First-principles data

| compound | symmetry | method | remark | magnetization M [Bohr magnetons per atom] |
|---|---|---|---|---|
| Au5Hf12Os4Re5 | Cmmm | r2SCAN | - | 0.00 |
| FFeO | Pnma | r2SCAN+U | - | 0.00 |
| Al2F2GeO4 | P42/mnm | r2SCAN | - | 0.00 |
| As6GeSi9V8 | Pmm2 | r2SCAN | - | 0.00 |
| BiKO2 | C2/c | r2SCAN | - | 0.00 |
| Ti7TcO16 | C2/c | r2SCAN | - | 0.00 |
| MoSe2 | P31m | r2SCAN+rVV10 | - | 0.00 |
| N2TeZr2 | Immm | r2SCAN | - | 0.00 |
| CoSiW | Ama2 | r2SCAN | the magnetic order is undecided | 0.05 |
| ZrNbNi6 | P-6m2 | r2SCAN | - | 0.00 |
| BaSr2Si3N6 | P21/c | r2SCAN+rVV10 | - | 0.00 |
| O7P2Tl4 | P-3m1 | r2SCAN | - | 0.00 |